ionizing collision of an electron with a free SOCl<sub>2</sub> molecule producing SOCl + Cl⁺ + 2e
functional: B2GP-PLYP-D3(BJ)//ωB97X-D3(BJ)
remark: not checked against measurements
0 K thermochemical limit for the reaction: 14.98 eV

gas-phase DI channel e⁻ + RuBr<sub>2</sub>(CO)<sub>4</sub> → 2e⁻ + RuBr(CO)<sub>4</sub>⁺ + Br
functional: ωB97M-V//ωB97X-D3(BJ)
remark: not checked against measurements
0 K thermochemical limit for the reaction: 10.16 eV

gas-phase ion-pair dissociation e⁻ + GeH<sub>2</sub>Br<sub>2</sub> → GeHBr<sub>2</sub>⁺ + H⁻ + e⁻
functional: B2GP-PLYP-D3(BJ)//ωB97X-D3(BJ)
remark: not checked against measurements
0 K thermochemical limit for the reaction: 10.64 eV

electron-attachment-induced cleavage of vapor-phase PbCl<sub>2</sub> into neutral PbCl and the atomic chlorine anion
functional: PBE0-D3(BJ)//ωB97X-D3(BJ)
remark: not checked against measurements
0 K thermochemical limit for the reaction: -0.12 eV

the gas-phase dissociative ionization e⁻ + TiCl3(OSiMe3) → TiCl3⁺ + OSiMe3 + 2 e⁻
functional: PBE0-D3(BJ)//ωB97X-D3(BJ)
remark: not checked against measurements
0 K thermochemical limit for the reaction: 13.66 eV

gas-phase ion-pair dissociation e⁻ + CHFClI → CHClI⁺ + F⁻ + e⁻
functional: CCSD(T)//ωB97X-D3(BJ)
remark: not checked against measurements
0 K thermochemical limit for the reaction: 9.14 eV

the gas-phase dissociative electron attachment e⁻ + Ta(NtBu)(OH)2 → Ta(NtBu)(OH) + OH⁻
functional: r2SCAN-D4//ωB97X-D3(BJ)
remark: not checked against measurements
0 K thermochemical limit for the reaction: 3.95 eV

gas-phase DEA pathway of YBr<sub>2</sub>(NH<sub>2</sub>) with YBr<sub>2</sub>⁻ as the ionic fragment and NH<sub>2</sub> as the neutral fragment
functional: r2SCAN-D4//ωB97X-D3(BJ)
remark: not checked against measurements
0 K thermochemical limit for the reaction: 2.93 eV

electron-attachment-induced cleavage of vapor-phase TiCl<sub>3</sub>Br into neutral TiCl<sub>2</sub>Br and the atomic chlorine anion
functional: ωB97M-V//ωB97X-D3(BJ)
remark: not checked against measurements; unsure, as CCSD(T) disagrees
0 K thermochemical limit for the reaction: 0.02 eV

the gas-phase dissociative electron attachment e⁻ + nBuSH → CH3CH2CH2CH2S⁻ + H, parent molecule: 1-butanethiol
functional: r2SCAN-D4//ωB97X-D3(BJ)
remark: not checked against measurements
0 K thermochemical limit for the reaction: 1.70 eV

the gas-phase dissociative electron attachment e⁻ + GaCl2(OMe) → GaCl(OMe)⁻ + Cl
functional: r2SCAN-D4//ωB97X-D3(BJ)
remark: not checked against measurements
0 K thermochemical limit for the reaction: 1.58 eV

electron-attachment-induced cleavage of vapor-phase RuBr(CO)<sub>4</sub> into neutral Ru(CO)<sub>4</sub> and the atomic bromine anion
functional: B2GP-PLYP-D3(BJ)//ωB97X-D3(BJ)
remark: not checked against measurements
0 K thermochemical limit for the reaction: -1.02 eV